First-principles data

Compound  Space group  System  Theory  Remark  Average outward movement of the atoms coordinating the defect site [Å]  Greatest distance moved by any host atom [Å]
Ti2Ru2NiAl  P3m1  neutral Ru vacancy (next to 2 Al, 3 Ni, 3 Ru and 6 Ti), 36-atom cell  r²SCAN  -  -0.020  0.068
Ga2 Ir1 La1 Pd1  P4/nmm  V(Ga)^{×} (5-fold site), 30-atom cell  GGA-PBEsol  -  -0.456  1.296
As4 Cd5 Rb2  Cmcm  V(Cd)^{×} (site 1 of 3), 44-atom cell  r²SCAN  -  0.121  0.214
Mo3 S7 Te1 Zr1  P3m1  V(Mo)^{×} (site 3 of 3), 36-atom cell  r2SCAN+D3(BJ)  -  0.214  0.476
Cs3KAu2P2  Pm  neutral Au-on-K antisite, 32-atom cell  r²SCAN  -  -0.022  1.012
CuAu-ordered Ga2AsSb  -  V(As)^{×}, 32-atom cell  r²SCAN  -  -0.198  0.240
Ge2 S1 Sb4 Te7  Cm  V(Sb)^{×} (site 2 of 4), 42-atom cell  rVV10  -  -0.078  0.245
Al3 In1 N6 Sc2  P-3m1  In(Sc)^{×}, 48-atom cell  r²SCAN  -  0.044  0.050
Au1 Pd6 Zn1  P4/mmm  Pd(Au)^{×}, 32-atom cell  r²SCAN  -  -0.017  0.023
MnI4  P-1  neutral I vacancy (1-fold site), 30-atom cell  rVV10  -  0.314  0.319
Zr6PtIn  Pm-3  neutral Pt vacancy, 32-atom cell  r²SCAN  -  0.092  0.096
In3AlP4  I-42m  neutral In vacancy (site 2 of 2), 32-atom cell  GGA-PBEsol  -  0.025  0.109
Al1 O4 Pt1  I41md  V(Pt)^{×}, 24-atom cell  r²SCAN  -  0.110  0.240
Fr3 Se1 Te1  P3  Se(Te)^{×} (site 1 of 2), 30-atom cell  r²SCAN  -  -0.103  0.121
Ge2SbSe3  P-1  neutral Ge vacancy (3-fold site), 36-atom cell  r2SCAN+rVV10  -  0.033  0.312
Ca1 Cl1 Fe1 O2  C2/m  Ca(Fe)^{×}, 30-atom cell  r²SCAN  not the ground state  0.196  0.459